Simulation summary

CoSi2(111) (bare, Si-Co-Si termination), Co atom (bonded to 4 C and Co) of intact adsorbed Co2(CO)8, adsorption density 0.91 nm⁻² by r2SCAN+rVV10 (remark: at best metastable, as a reacted form is lower) → shortest bond length Co-C 1.77 Å, longest bond length Co-C 1.78 Å, bond length Co-Co 2.71 Å, height above the adsorbate-free surface's top heavy atom 4.8 Å
a-InZnO (In:Zn = 1:2), Zn atom (bonded to 4 O; 3.32 Å from the defect) at an O vacancy (charge +2; the missing O was bonded to 1 In and 3 Zn; nearest metals Zn at 1.8 Å, In at 2.5 Å, Zn at 2.5 Å, Zn at 2.6 Å and In at 3.3 Å) by LAK on r2SCAN geometries (remark: such values missed their lab check; a learned potential made the glass; includes a lasting rearrangement of the glass) → quadrupole coupling C_Q of ⁶⁷Zn -13.5 MHz
aqueous oxidation of the Si-Sb bond of SiH2(OH)-SbH2 (a cluster model of antimony-doped silicon) by peracetic acid with HF, 3 extra waters included explicitly, relative to the preassociated etchant at 1 M, single-step oxidation path by ωB97M-V/C-PCM//B3LYP-D4 (remark: this method missed its lab check) → Gibbs energy barrier at 25 °C (largest rise from the reactants or any minimum reached first) 81.6 kJ/mol, log10 of the Eyring rate per bond in s⁻¹ (25 °C, 1 mol/L of preassociated etchant) -1.5
Rh (space group Fm-3m), kink in the A step (close-packed, with a square microfacet) on the (111) surface, unreconstructed, from the vicinal (659) surface with kinks 9.3 Å apart and terraces 8.8 Å wide, for the Rh atom with 11 neighbours within 3.20 Å by DFT (PBEsol) → outward displacement from the bulk site (normal to the vicinal surface) 0.04 Å, mean change in its bond lengths from the bulk -0.3 %, centre of its occupied d states (relative to the Fermi level) -2.93 eV
monoclinic HfO2, interstitial tungsten atom (W_i), net magnetization 1 μB (q = -1), 0 μB (q = -2) by hybrid DFT (HSE06) (remark: such values missed their lab check) → relaxation energy (charge -1, from the geometry of charge -2) 0.80 eV, Huang Rhys factor (charge -1, from the geometry of charge -2) 34, effective phonon energy (charge -1, along the -1/-2 configuration coordinate) 17 meV, relaxation energy (charge -2, from the geometry of charge -1) 0.94 eV, Huang Rhys factor (charge -2, from the geometry of charge -1) 41, effective phonon energy (charge -2, along the -1/-2 configuration coordinate) 17 meV
HfO2 + 12.5 at.% Ce (cation basis), orthorhombic Pbca, antipolar, on a (001) polar-phase template at +2% epitaxial strain, in its own energetically favored orientation, one Hf28Ce4O64 quasirandom configuration by DFT (r2SCAN) (remark: not checked against measurements) → energy relative to the polar Pca21 film -8.2 meV per formula unit
Si(100)-(2×1), with one H on each dimer atom, Mn atom (in C7H9Mn; bonded to 5 C, and to Si of the surface) of the adsorbed product of the step Si-H* + Mn(EtCp)2 → Si-Mn(EtCp)* + EtCpH, coverage 0.85 per nm² by r2SCAN on r2SCAN+rVV10 geometries (remark: the product may have lower forms; less sure, as electrons probably drifted into a level that the hole pulls down) → Bader charge of Mn (with the core hole, counting its charge) 0.89 e, local spin moment of Mn (with the core hole) 3.39 μB, adsorbate's gain of Bader electrons with the core hole (which overstates the charge transfer) 0.63
amorphous In-Ga-Zn oxide (In:Ga:Zn = 1:2:1), Zn atom (bonded to 4 O; 3.72 Å from the defect) at an O vacancy holding two H (charge +2; as one H on metal and a hydroxyl; the missing O was bonded to 1 In, 1 Ga and 1 Zn; nearest metals Zn at 1.9 Å, Ga at 2.1 Å, In at 2.9 Å, Ga at 3.3 Å and Ga at 3.3 Å) by LAK on r2SCAN geometries (remark: such values missed their lab check; a learned potential made the glass) → quadrupole coupling C_Q of ⁶⁷Zn 44.8 MHz
non-crystalline Ga2O3, O atom (bonded to 3 Ga; 3.39 Å from the defect) at an O vacancy with one H 2.3 Å away (charge -1; as H on metal; the missing O was bonded to 3 Ga; the metals nearest to the vacant site are Ga at 1.0 Å, Ga at 1.7 Å, Ga at 3.0 Å, Ga at 3.5 Å and Ga at 3.6 Å) by LAK on r2SCAN geometries (remark: such values missed their lab check; a learned potential made the glass; metals trap two of the electrons; includes a lasting rearrangement of the glass; the sign means little, as η is near 1) → quadrupole coupling C_Q of ¹⁷O 5.63 MHz
the reaction SiH3CH3* → SiH2CH3* + H* on Si-terminated C54-TiSi2(111) precovered with 17.6 Ti per nm², 1.36 nm² cell by rev-vdW-DF2 (remark: this method missed its lab check on clean surfaces' barriers; the program warned about an electronic state; an adsorbed state may be short-lived) → reverse activation barrier from the separately adsorbed products 0.81 eV
a-InGaO (In:Ga = 1:5), O atom (bonded to 1 In and 2 Ga; 3.82 Å from the defect) at interstitial H (charge +1; as a hydroxyl; nearest metals Ga at 2.3 Å, Ga at 2.5 Å, In at 2.5 Å, Ga at 2.6 Å and Ga at 3.0 Å) by LAK on r2SCAN geometries (remark: such values missed their lab check; a learned potential made the glass) → quadrupole coupling C_Q of ¹⁷O 5.06 MHz
a-InZnO (In:Zn = 5:1), O atom (bonded to 4 In; 2.75 Å from the defect) at interstitial H (charge -1; as a hydroxyl; nearest metals In at 2.4 Å, Zn at 2.5 Å, In at 2.7 Å, In at 2.9 Å and In at 2.9 Å) by DFT (r2SCAN) (remark: not checked against measurements; a learned potential made the glass; it may ionize in a larger cell; metals trap two of the electrons, and in HSE06 such forms are almost never as stable as charge +1; without the cell's charged background, about 0.2 eV higher per unit of positive charge; with the core hole its sign may differ) → initial-state O 1s binding-energy shift (relative to its element's mean in the defect-free film) -0.06 eV, initial-state O 1s binding-energy shift (relative to the same atom without the defect) -0.19 eV
the gas-phase dissociative electron attachment e⁻ + Si(OMe)3(dmae) → Si(OMe)2(dmae)⁻ (rearranged) + OCH3, dmae: 2-dimethylaminoethoxo by PBE0-D3(BJ)//ωB97X-D3(BJ) (remark: not checked against measurements) → thermochemical threshold energy at 0 K 3.68 eV
intermediate in the aqueous cleavage of the Si-Cl bond of Si(SiH3)3-Cl (a cluster model of silicon after a halogen's etch) by water, 2 further explicit waters, in pure water, associative path; at this point: adduct by B3LYP-D4/C-PCM → Si-Cl distance (bond to the leaving group) 2.550 Å, Si-O distance (new bond) 1.914 Å, angle between the new bond and the bond to the leaving group 179 degrees
the gas-phase silylation RuOF4 + SiHCl3 → RuO(SiCl3)F3 + HF by ωB97X-D3(BJ) (remark: a species has a lower, rearranged form) → reaction entropy at 298 K and 1 bar -9.1 J/(mol K), zero-point contribution to the reaction enthalpy -3.4 kJ/mol
fluorinated bixbyite In2O3(111), with 3.4 F per nm², ligand transfer F* + Al(C2H5)3 → C2H5* + AlF(C2H5)2, which hands C2H5 to a top In atom (originally bonded to 3 O and 3 F), 1.78 nm² cell by r2SCAN+rVV10 (remark: not checked against measurements; the reagent may bind far more strongly at the surface's O) → adsorption energy before reaction (negative if bound) -1.95 eV
the reaction Ni(tmeda)(CH3)Cl* + H* → Ni(tmeda)Cl* + CH4* on Al-terminated Ni2Al3(10-11), tmeda: tetramethylethylenediamine by optB88-vdW//rev-vdW-DF2 (remark: the same calculation in rev-vdW-DF2 missed its lab check; a bond is so stretched that an adsorbate may be little more than its pieces; the barrier may be far too high, as the path may not begin at the reactant's lowest pose; only an estimate, as no saddle converged; further bonds break past the saddle) → activation barrier from the separately adsorbed reactants 2.72 eV
V2N (space group P-31m), Ti on V's site by PBEsol on r2SCAN geometries (remark: not checked against measurements) → solution energy (against bulk Ti and bulk V) -0.54 eV
MoF5* → MoF4* + F* on Mo(110) precovered with 10.7 CO/nm², lateral cell area: 1.12 nm² by rev-vdW-DF2 (remark: this method missed its lab check on clean surfaces' barriers; any barrier to entering the layer is left out) → energy of the transition state relative to the gas-phase reactant -1.09 eV
Co migration along the N-terminated Cu(111)/TiN(111) coincidence interface, domain-matched at 4:3 surface unit cells, 30° twist, TiN carrying strains of -2.4% and -2.4% by DFT (PBEsol) (remark: the same calculation in r2SCAN missed its lab check; an idealized interface) → activation energy including any defect formation (along [-101]) 1.52 eV, activation energy including any defect formation (along [1-21]) 1.52 eV, activation energy in the easiest direction minus the bulk's -0.84 eV, activation energy in the easiest direction minus the bulk's, plus the segregation energy -1.17 eV
the aqueous oxidation of the Si-Ge bond of SiH(OH)2-GeH3 (a cluster model of SiGe) by H2O2 with F⁻, 3 further explicit waters, etchant at 1 mol/L, its parts already together, multistep oxidation by PBE0-D3(BJ)/SMD//B3LYP-D4 (remark: this method missed its lab check) → Gibbs energy of the reactant complex relative to the separated reactants (25 °C) 1.5 kJ/mol, Gibbs energy of the first transition state relative to the separated reactants (Si-F forms, 25 °C) 36.3 kJ/mol, Gibbs energy of the first intermediate relative to the separated reactants (adduct, 25 °C) 25.7 kJ/mol, Gibbs energy of the second intermediate relative to the separated reactants (with the bond broken and a new group on the center, 25 °C) -5.7 kJ/mol, Gibbs energy of the third transition state relative to the separated reactants (Ge-O forms, O-O breaks and 2 H transfers, 25 °C) 42.9 kJ/mol, Gibbs energy of the product complex relative to the separated reactants (25 °C) -452.0 kJ/mol
V_O + 2H defect close to the orthorhombic Hf0.5Zr0.5O2(100)/amorphous SiO2 interface, within non-crystalline SiO2, 0.6 Å from interface no. 1 by DFT (r2SCAN) (remark: one site in one model; shallow levels aren't counted; the passivant doesn't stay bonded at the defect; includes a wider rearrangement of the stack) → stable charge with the Fermi level at the VBM of orthorhombic Hf0.5Zr0.5O2 4 e, stable charge with the Fermi level at the CBM of orthorhombic Hf0.5Zr0.5O2 0.00 e
α-quartz GeO2 (space group P3121), F on O's site, net spin 0 μB at charge +1 and 1 μB at charge 0 by hybrid DFT (HSE06) (remark: one charge is never the lowest (negative U); such energies were too low in their lab check) → vertical photoionization energy (electron release from charge 0) 3.29 eV, vertical emission energy if radiative (hole capture at charge 0) 2.29 eV
H interstitial in amorphous SnO2 by hybrid DFT (HSE06) (remark: a learned potential made the glass; not checked against measurements; the RPA puts such levels lower in energy) → standard deviation over sites of the transition level (+1/-1, counting only the hydride at -1) 0.28 eV
a-GaZnO (Ga:Zn = 1:2), Ga atom (with a share of the trapped electrons; neighbours O at 1.87, 1.89 and 1.99 Å; nearest metal Zn at 2.40 Å; 1.77 Å from the defect) at an O vacancy with one H 3.8 Å away (charge -1; as H on metal; the missing O was bonded to 2 Ga and 1 Zn; the metals nearest to the vacant site are Zn at 1.7 Å, Ga at 1.8 Å, Zn at 2.1 Å, Zn at 2.4 Å and Zn at 2.8 Å) by r2SCAN ΔSCF (remark: not checked against measurements; a learned potential made the glass; metals trap two of the electrons, and in HSE06 such forms are almost never as stable as charge +1; without the cell's charged background, about 0.2 eV higher per unit of positive charge) → core-level Ga 2p binding-energy shift (relative to its element's mean in the defect-free film) -0.41 eV
gaseous MnCp(CO)(PF3), name: carbonyl(cyclopentadienyl)(trifluorophosphine)manganese by binary-encounter-Bethe (BEB) theory on G0W0 levels//ωB97X-D3(BJ) (remark: not checked against measurements; a ground state's spin is unsure) → electron-impact ionization rate coefficient (Maxwellian electrons, kT = 2 eV) 9.2e-16 m³/s, electron-impact ionization rate coefficient (Maxwellian electrons, kT = 3 eV) 5.6e-15 m³/s, electron-impact ionization rate coefficient (Maxwellian electrons, kT = 5 eV) 3.1e-14 m³/s, electron-impact ionization rate coefficient (Maxwellian electrons, kT = 10 eV) 1.6e-13 m³/s
TiTaN2 (space group I41/amd), Au migration by the vacancy mechanism, an ordered alloy, on N's site, paired with a vacancy of N by DFT (r2SCAN) (remark: not checked against measurements) → solute-vacancy binding energy (positive if they attract) 0.27 eV
a-InZnO (In:Zn = 1:3), O atom (neighbours Zn at 1.86 Å (which has 3 O), Zn at 1.95 Å (4 O), Zn at 2.02 Å (4 O), Zn at 2.12 Å (5 O); 2.69 Å from the defect) at an O vacancy (charge +2; the missing O was bonded to 1 In and 3 Zn; nearest metals Zn at 2.2 Å, Zn at 2.4 Å, Zn at 2.4 Å, In at 2.6 Å and Zn at 3.1 Å) by r2SCAN with half a core hole (remark: such values missed their lab check; a learned potential made the glass) → shift of the onset of the O K-edge absorption (relative to the same atom without the defect) -0.07 eV, shift of the centroid of the O K-edge absorption (relative to the same atom without the defect) 0.52 eV
AlGa3P4 (space group P-43m, cubic), bismuth-on-phosphorus substitution (Bi_P), ordered alloy by DFT (r2SCAN) → Bader charge of the Bi atom (defect charge 0) -0.75 e
hydroxylated α-Al2O3(0001) with a bridging OH density of 15.3 nm⁻², band of the bend of OH bonded to two Al (mixed with the bend of OH bonded to two Al and Hf; the 2nd highest in wavenumber of 3 such; 5 modes per cell) at the reacting site before the step O-H* + (O)2HfCl2* → (O)3HfCl* + HCl (earlier: HfCl4 binds at O-H and loses Cl as HCl, then the grafted group loses Cl as HCl to another O-H), A_cell = 1.4 nm² by rev-vdW-DF2 (remark: not checked against measurements) → infrared intensity (per cell, field normal to the surface) 190 km/mol
LiRh3 (space group Imm2, orthorhombic) by TASK (remark: not checked against measurements) → Fermi surface area summed over both spins 47.4 Å⁻², mean Fermi velocity 6.12 ×10⁵ m/s, density of states at the Fermi level 0.759 states/(eV atom)
Mn-doped (20-21)[1-210] symmetric tilt GB in hcp Ru, solute at its minimum-energy site, area per solute 0.72 nm² by DFT (r2SCAN) → shortest Mn-Ru distance from the solute 2.70 Å, Bader charge of the Mn solute 0.75 e, Hirshfeld magnetic moment of the Mn solute 3.59 μB, Voronoi volume of the Mn solute 14.9 Å³